Computed values

compound & space group & measured & method & remark & result \\
\hline
CdSeO4 & Pmn21 & - & DFT-r2SCAN & signs depend on the cell's orientation & piezoelectric stress coefficient (e15) -0.36 C/m²; piezoelectric stress coefficient (e24) -0.09 C/m²; piezoelectric stress coefficient (e31) -0.67 C/m²; piezoelectric stress coefficient (e32) 0.65 C/m²; piezoelectric stress coefficient (e33) 0.86 C/m² \\
Bi4Ge3O12 & I-43d & piezoelectric coefficient e14 0.0376 C/m² (cubic, single crystal) & DFT-r2SCAN & signs depend on the cell's orientation & piezoelectric stress coefficient (e14) -0.03 C/m² \\
CdZnSi$_2$P$_4$ & I$\bar{4}$ & - & DFT-r2SCAN & signs depend on the cell's orientation & piezoelectric stress coefficient (e14) 0.08 C/m²; piezoelectric stress coefficient (e15) 0.01 C/m²; piezoelectric stress coefficient (e31) 0.00 C/m²; piezoelectric stress coefficient (e36) -0.07 C/m² \\
CaZnNiF$_6$ & P4$_2$nm & - & r2SCAN+U and HSE06 & signs depend on the cell's orientation & piezoelectric stress coefficient (e15) 0.02 C/m²; piezoelectric stress coefficient (e31) 0.00 C/m²; piezoelectric stress coefficient (e33) 0.00 C/m² \\
Ag$_2$CdZn$_3$Ga$_2$S$_8$ & P1 & - & DFT-r2SCAN & signs depend on the cell's orientation & piezoelectric stress coefficient (e11) 0.27 C/m²; piezoelectric stress coefficient (e12) -0.19 C/m²; piezoelectric stress coefficient (e13) -0.17 C/m²; piezoelectric stress coefficient (e14) 0.00 C/m²; piezoelectric stress coefficient (e15) -0.01 C/m²; piezoelectric stress coefficient (e16) 0.00 C/m² \\
Cu$_2$In$_2$O$_5$ & Pna2$_1$ & - & r2SCAN and HSE06 & signs depend on the cell's orientation & piezoelectric stress coefficient (e15) 0.00 C/m²; piezoelectric stress coefficient (e24) 0.01 C/m²; piezoelectric stress coefficient (e31) -0.11 C/m²; piezoelectric stress coefficient (e32) -0.04 C/m²; piezoelectric stress coefficient (e33) -0.04 C/m² \\
SnGe$_3$S$_4$ & Pm & - & r2SCAN+rVV10 and r2SCAN & signs depend on the cell's orientation & piezoelectric stress coefficient (e11) 0.32 C/m²; piezoelectric stress coefficient (e12) 0.18 C/m²; piezoelectric stress coefficient (e13) -0.01 C/m²; piezoelectric stress coefficient (e15) 0.07 C/m²; piezoelectric stress coefficient (e24) 0.05 C/m²; piezoelectric stress coefficient (e26) 0.28 C/m² \\
Ca11Mn2N10 & Cm & - & r2SCAN and HSE06 & signs depend on the cell's orientation & piezoelectric stress coefficient (e31) -0.03 C/m²; piezoelectric stress coefficient (e32) 0.23 C/m²; piezoelectric stress coefficient (e33) 0.05 C/m²; piezoelectric stress coefficient (e35) -0.01 C/m² \\
CdZnO$_2$ & Pmn2$_1$ & - & DFT-r2SCAN & signs depend on the cell's orientation & piezoelectric stress coefficient (e15) 0.98 C/m²; piezoelectric stress coefficient (e24) -0.89 C/m²; piezoelectric stress coefficient (e31) 0.88 C/m²; piezoelectric stress coefficient (e32) -0.92 C/m²; piezoelectric stress coefficient (e33) 0.22 C/m² \\
AgBiW2O8 & I-4 & - & DFT-r2SCAN & signs depend on the cell's orientation & piezoelectric stress coefficient (e14) -0.36 C/m²; piezoelectric stress coefficient (e15) -0.26 C/m²; piezoelectric stress coefficient (e31) 0.77 C/m²; piezoelectric stress coefficient (e36) 0.36 C/m² \\
BaZrGe$_2$O$_7$ & C2 & - & DFT-r2SCAN & signs depend on the cell's orientation & piezoelectric stress coefficient (e34) -0.16 C/m²; piezoelectric stress coefficient (e36) -0.28 C/m² \\
MFM-300(V) (C$_{16}$H$_8$O$_{10}$V$_2$) & - & - & r2SCAN+rVV10 and HSE06 & signs depend on the cell's orientation & piezoelectric stress coefficient (e14) -0.04 C/m² \\